DFT results

Σ33 (225)[1-10] symmetric tilt grain boundary in bcc Mo
functional: r²SCAN
smallest distance between two Mo atoms: 2.46 angstrom